Computed values

Compound, Symmetry, System, Method, Remark, Result
rhombohedral MgZnSe2, No. 166, -, HISS, without LO-TO splitting, maximum zone-center phonon frequency (no LO-TO splitting) 279 cm-1
trigonal Mg3Zn3S4Te2, No. 156, -, DFT-HSE06, -, average volume per atom 24 A^3/atom
tetragonal K2SrSnS4, No. 121, (001) plane strained biaxially by -1.5%, HLE16, -, calculated smallest direct gap 3.193 eV
Rh2CuAl3, Cmmm, -, HISS, -, average DOS within approximately ±0.2 eV of the Fermi level 0.309 states/eV per atom
tetragonal SnFCl, No. 129, -, DFT-PBEsol, -, density ρ 5.038 g/cc; average nearest-neighbor distance 2.649 Å; a-axis length 3.971 Å; lattice constant c 7.238 Å; average distance from the Sn site to its 4 nearest neighbors 2.475 Å
tetragonal Ge3Si11, No. 119, keeping the Sn3Si11 lattice, evGW0@PBEsol, -, calculated bandgap energy 1.0 eV
orthorhombic W3VSe4Te4, No. 25, -, DFT-PBEsol, doubtful: it includes the strain energy of another functional's geometry, enthalpy of formation -0.4 eV per atom
trigonal Ba3Hf2PbO9, No. 164, -, SevenNet-0 (machine-learned potential), -, C44 83.10 GPa; Poisson's ratio (Hill) 0.254; polycrystalline longitudinal elastic wave velocity vl 5.453 km/s; vt (polycrystal) 3.133 km/s; elastic Debye temperature θD 417.1 K
monoclinic MgRuO4, No. 13, -, r2SCAN+rVV10, -, average DOS within approximately ±0.4 eV of the Fermi level 0.606 states/eV per atom
trigonal Mg2ZnTe3, No. 164, -, TM, -, enthalpy of formation -0.6 eV per atom
rhombohedral In2Al3P3As2, No. 160, -, DFT-r2SCAN, -, average volume per atom 23 A^3/atom
orthorhombic TaNb, No. 65, -, PET-OMAD-S (machine-learned potential), without LO-TO splitting, maximum zone-center phonon frequency (no LO-TO splitting) 172 cm-1